First-principles data

trigonal Nb2N in P-3m1 by DFT-r2SCAN -> density of states within about 0.2 eV of the Fermi level 0.401 states/eV per atom, mean Fermi velocity 6.253 10⁵ m/s
tetragonal LaYAu2Bi4 in P4mm, uniaxial strain ε = +2% along [100] by PET-OMat-S (machine-learned potential) -> energy relative to the unstrained cell 1.723 meV/atom, uniaxial stress, positive in tension 0.982 GPa
monoclinic SnCSe4 in C2/m by MACE-MPA-0 (machine-learned potential) (remark: without LO-TO splitting) -> highest zone-center phonon 615 cm⁻¹
orthorhombic LaSi in Cmcm by r2SCAN+D4 (remark: doubtful: it includes the strain energy of another functional's geometry) -> formation energy -0.81 eV per atom; vs experimental value: LaSi (Pnma): formation enthalpy = -130 kJ/mol (298 K)
trigonal ordered Sn0.75Si0.75Ge0.5C in P3m1, at a pressure of 20 GPa by DFT-PBE -> lattice constant a 3.173 Å, lattice constant c 19.73 Å, density 6.115 g/cm³, mean distance to the nearest neighbour 2.058 Å
TaMoN2 in P-6m2 by DFT-PBE -> volume 10.6 Å³ per atom
trigonal Cu2ZnPbO4 in P-3m1 by DFT-PBEsol -> volume 14.0 Å³ per atom
ZnHgI4 in P-4m2, +2.4% biaxial strain in the (001) plane, other dimensions held by PET-OMat-S+D3(BJ) (machine-learned potential) -> energy relative to the unstrained cell 5.121 meV/atom, mean in-plane stress, positive in tension 0.855 GPa
trigonal Ga2AlPAs2 in P3m1, uniaxial strain ε = +2.4% along [0001] by MACE-MPA-0 (machine-learned potential) -> energy relative to the unstrained cell 4.900 meV/atom, uniaxial stress, positive in tension 2.884 GPa
MoSSe, sheet, uniaxial strain of +2.4% parallel to the shortest primitive vector by PET-OMAD-S (machine-learned potential) -> energy relative to the unstrained cell 5.770 meV/atom, uniaxial stress, positive in tension 2.604 N/m
trigonal ordered WS0.5Se1.5 in P3m1 by PBE+D3(BJ) -> formation energy -0.66 eV per atom
monoclinic Ta5MoC6 in C2/m, at a pressure of 20 GPa by PET-OMat-S (machine-learned potential) -> volume 10.5 Å³ per atom
orthorhombic LiAlZr2O6 in Pmm2 by GW (G₀W₀@PBE) -> calculated band gap 3.56 eV
CdHgBr2I2 in P-4m2, +1% uniaxial strain along [110] by B3LYP -> calculated smallest direct gap 2.450 eV
trigonal PbCdTe2 in P3m1, at a pressure of 1.5 GPa by DFT (LDA) -> lattice constant a 4.423 Å, lattice constant c 8.525 Å, density 6.609 g/cm³, mean distance to the nearest neighbour 2.801 Å, shortest distance from Te to its first shell of neighbours 2.718 Å, longest distance from Te to its first shell of neighbours 2.989 Å
trigonal ordered Ga0.5Al0.5N in P3m1 by optB88-vdW -> formation energy -1.13 eV per atom
hexagonal SnWS4 in P-6m2, at a pressure of 1 GPa by PBE+D3(BJ) -> volume 19.0 Å³ per atom
triclinic ordered LiAl0.25Ga0.75O2 in P1, (001) biaxial strain, ε = -2.4% by SCAN -> calculated band gap 4.30 eV
orthorhombic Al6P5As in C222 by DFT-PBEsol -> formation energy -0.55 eV per atom
InSbSeTe2, sheet by DFT-PBEsol (remark: doubtful) -> ionization energy 4.83 eV
Fe3Co2Ni2 in Cm, +4.5% biaxial strain in the (010) plane by DFT-PBE -> magnetic moment 1.82 μB per atom
rhombohedral GeGa2Te4 in R-3m by rev-vdW-DF2 -> density of states within about 0.2 eV of the Fermi level 0.552 states/eV per atom
trigonal InAl5As2Sb4 in P3m1, constrained to the InGa5As2Sb4 lattice by DFT-HSE06 -> calculated smallest direct gap 1.073 eV
trigonal InBN2 in P3m1, at a pressure of 4 GPa by DFT-PBEsol -> calculated smallest direct gap 0.812 eV